Computed values

## actinium oxychloride (P4/nmm)
DFT-r2SCAN results
cv at 298 K: 0.242 kJ/(kg K)

## erbium niobate (C2/c)
DFT-r2SCAN results
cv at 298 K: 0.349 kJ/(kg K)

## BiMg2ScO6 (R3)
DFT-r2SCAN results
cv at 298 K: 0.478 kJ/(kg K)

## Zn4MnOS4 (Cm)
DFT-r2SCAN results
cv at 298 K: 0.481 kJ/(kg K)

## LaAuO3 (P21/m)
DFT-r2SCAN results
cv at 298 K: 0.262 kJ/(kg K)

## Mg2Al2S5 (P-3m1)
r²SCAN+rVV10 results
cv at 298 K: 0.734 kJ/(kg K)

## ZnSiF6 (R-3)
DFT-r2SCAN results
cv at 298 K: 0.725 kJ/(kg K)

## Cu2HgSiTe3S (Cm)
r²SCAN+rVV10 results
cv at 298 K: 0.243 kJ/(kg K)

## Ca3ZnON2 (P4/mmm)
DFT-r2SCAN results
cv at 298 K: 0.633 kJ/(kg K)

## AsP5 (Cm)
r²SCAN+rVV10 results
cv at 298 K: 0.554 kJ/(kg K)

## ordered Mg0.5Hg0.5Te (I-42d)
r²SCAN+rVV10 results
cv at 298 K: 0.199 kJ/(kg K)

## K2Cd(CO3)2 (R-3m)
DFT-r2SCAN results
cv at 298 K: 0.606 kJ/(kg K)

## chromium jarosite (KCr3(SO4)2(OH)6)
r²SCAN+U results
cv at 298 K: 0.771 kJ/(kg K)

## BaCaGa4O8 (P-31m)
DFT-r2SCAN results
cv at 298 K: 0.461 kJ/(kg K)

## Rb2PO3F (Pnma)
DFT-r2SCAN results
cv at 298 K: 0.495 kJ/(kg K)

## YInTeSe (R3m)
r²SCAN+rVV10 results
cv at 298 K: 0.237 kJ/(kg K)

## Ag2TiTeO6 (R3)
DFT-r2SCAN results
cv at 298 K: 0.399 kJ/(kg K)

## HoMoO4Cl (C2/m)
DFT-r2SCAN results
cv at 298 K: 0.381 kJ/(kg K)

## stannite CuZn2GaSe4 (I-42m)
DFT-r2SCAN results
cv at 298 K: 0.326 kJ/(kg K)

## K2MnF5·H2O (P21/m)
r²SCAN+U results
cv at 298 K: 0.851 kJ/(kg K)

## Ca3P2 (C2/m)
r²SCAN+rVV10 results
cv at 298 K: 0.632 kJ/(kg K)

## calcite-type VBO3 (R-3c)
r²SCAN+U results
cv at 298 K: 0.686 kJ/(kg K)

## manganese selenate (Cmcm)
r²SCAN+U results
cv at 298 K: 0.561 kJ/(kg K)

## chalcopyrite zinc silicon nitride
DFT-r2SCAN results
cv at 298 K: 0.514 kJ/(kg K)

## MnSn(PO4)2 (P21/m)
r²SCAN+U results
cv at 298 K: 0.542 kJ/(kg K)

## indium(I) iodide (Cmcm)
r²SCAN+rVV10 results
cv at 298 K: 0.205 kJ/(kg K)

## Li5TaO5 (C2/c)
DFT-r2SCAN results
cv at 298 K: 0.679 kJ/(kg K)

## K6CoS4 (P63mc)
r²SCAN+rVV10 results
cv at 298 K: 0.620 kJ/(kg K)

## AgCuCdSiSe4 (I-4)
DFT-r2SCAN results
cv at 298 K: 0.298 kJ/(kg K)

## CaIn2SnO6 (R3)
DFT-r2SCAN results
cv at 298 K: 0.406 kJ/(kg K)

## CuC10N3H9Cl2 (C2)
r²SCAN+rVV10 results
cv at 298 K: 0.827 kJ/(kg K)

## Ca3AlN3 (Cmce)
DFT-r2SCAN results
cv at 298 K: 0.729 kJ/(kg K)